First-principles data

We ran PBEsol on InGa₂P₃ (Cmc2₁, No. 36) (ε_biax = -2.4% in the (100) plane) (remark: without LO-TO splitting) and found that its top zone-centre optical mode is 398 cm^-1.

When In₇Zn₂ (P3̄1m, No. 162) is calculated with PBEsol (remark: without LO-TO splitting), the top zone-centre optical mode is 136 cm^-1.

We ran r2SCAN on Cs₂KMoCl₆ (Fm3̄m, No. 225) (remark: without LO-TO splitting) and found that its top zone-centre optical mode is 310 cm^-1.

We ran PET-OMat-S (machine-learned potential) on Co₃Ni (Pm3̄m, No. 221) (external pressure of 4.5 GPa) (remark: without LO-TO splitting) and found that its top zone-centre optical mode is 269 cm^-1.

When NbMo₂ (P4/mmm, No. 123) is calculated with PET-OMat-S (machine-learned potential) (remark: without LO-TO splitting), the top zone-centre optical mode is 252 cm^-1.

We ran r2SCAN on ordered Mg₀.₂Hg₀.₈Se₀.₄Te₀.₆ (I4̄m2, No. 119) (remark: without LO-TO splitting) and found that its top zone-centre optical mode is 270 cm^-1.

We ran PET-OMat-S (machine-learned potential) on Ti₂Mo₂Rh (I4/mmm, No. 139) (remark: without LO-TO splitting) and found that its top zone-centre optical mode is 309 cm^-1.

We ran PBEsol on Ag₂CdSiS₄ (Pmn2₁, No. 31) ((010) in-plane biaxial strain of +2.4%, no out-of-plane cell relaxation) (remark: without LO-TO splitting) and found that its top zone-centre optical mode is 489 cm^-1.

We ran r2SCAN on CaPb₂MoO₆ (C2/m, No. 12) (remark: without LO-TO splitting) and found that its top zone-centre optical mode is 770 cm^-1.

When Ga₂Al₂B₃P₇ (I4̄m2, No. 119) is calculated with r2SCAN (remark: without LO-TO splitting), the top zone-centre optical mode is 675 cm^-1.

When CdSnS3 (R-3) is calculated with MACE-MPA-0+D3(BJ) (machine-learned potential) (remark: without LO-TO splitting), the top zone-centre optical mode is 335 cm^-1.

We ran r2SCAN on K₂TlVSe₄ (I4̄2m, No. 121) (remark: without LO-TO splitting) and found that its top zone-centre optical mode is 374 cm^-1.

We ran r2SCAN on Be₄MgSe₄Te (Imm2, No. 44) (remark: without LO-TO splitting) and found that its top zone-centre optical mode is 565 cm^-1.

We ran r2SCAN on Mo₂CrMn₃ (R3̄m, No. 166) (ε_biax = -0.5% in the (0001) plane) (remark: without LO-TO splitting) and found that its top zone-centre optical mode is 335 cm^-1.

We ran PBEsol on pyrite-type SiN₂ (-2% uniaxial strain parallel to [111]) (remark: without LO-TO splitting) and found that its top zone-centre optical mode is 1056 cm^-1.

We ran r2SCAN on ordered Cd₀.₃₇₅Hg₀.₂₅Zn₀.₃₇₅S (P3m1, No. 156) (ε_biax = -2% in the (0001) plane) (remark: without LO-TO splitting) and found that its top zone-centre optical mode is 345 cm^-1.

We ran PBEsol on BiGaO3 (Pcca) (+1.5% biaxial strain in the (010) plane) (remark: without LO-TO splitting) and found that its top zone-centre optical mode is 698 cm^-1.

When Ir₂Pt (Immm, No. 71) is calculated with SevenNet-l3i5 (machine-learned potential) (remark: without LO-TO splitting), the top zone-centre optical mode is 142 cm^-1.

When Ba₂ReH₇ (Cm, No. 8) ((001) in-plane biaxial strain of +1.6%, no out-of-plane cell relaxation) is calculated with r2SCAN (remark: without LO-TO splitting), the top zone-centre optical mode is 1978 cm^-1.

We ran HSE06 on IrAgCu₂ (P4/mmm, No. 123) (remark: without LO-TO splitting) and found that its top zone-centre optical mode is 214 cm^-1.

When Y3CuPbS7 (P63) is calculated with r2SCAN (remark: without LO-TO splitting), the top zone-centre optical mode is 350 cm^-1.

When AgCu₅ (Cmmm, No. 65) is calculated with r2SCAN (remark: without LO-TO splitting), the top zone-centre optical mode is 232 cm^-1.

We ran PBEsol on corundum vanadium sesquioxide (ε_biax = -2% in the (112̄0) plane) (remark: without LO-TO splitting) and found that its top zone-centre optical mode is 660 cm^-1.

We ran PBEsol on RbAgGaF₅ (Pmmm, No. 47) (constrained to the RbKGaF₅ lattice) (remark: without LO-TO splitting) and found that its top zone-centre optical mode is 500 cm^-1.

When Ba₃S₂Se (P3̄m1, No. 164) is calculated with PBEsol (remark: without LO-TO splitting), the top zone-centre optical mode is 227 cm^-1.

We ran r²SCAN+D3(BJ) on TaNbO2Br4I2 (Cm) (+0.8% uniaxial strain along [001]) (remark: without LO-TO splitting) and found that its top zone-centre optical mode is 413 cm^-1.

When Mg2SSe (I-42d) (-1% biaxial strain in the (001) plane) is calculated with PBEsol (remark: without LO-TO splitting), the top zone-centre optical mode is 338 cm^-1.

We ran HSE06 on InGa2AlAs4 (Amm2) (-3% uniaxial strain along [100], other dimensions held) (remark: without LO-TO splitting) and found that its top zone-centre optical mode is 370 cm^-1.

We ran HSE06+D3 on BI₃ (boron triiodide) (P6₃/m, No. 176) (external pressure of 2 GPa) (remark: without LO-TO splitting) and found that its top zone-centre optical mode is 717 cm^-1.

We ran HSE06 on Y₄NS₃ (I4/mmm, No. 139) (remark: without LO-TO splitting) and found that its top zone-centre optical mode is 390 cm^-1.

When PdAlTe₄ (C2/m, No. 12) (ε_biax = -1.6% in the (001) plane) is calculated with PET-OMAD-S (machine-learned potential) (remark: without LO-TO splitting), the top zone-centre optical mode is 291 cm^-1.

When TiSi₄C₅ (I4̄, No. 82) (ε_biax = +2.4% in the (001) plane) is calculated with r2SCAN (remark: without LO-TO splitting), the top zone-centre optical mode is 794 cm^-1.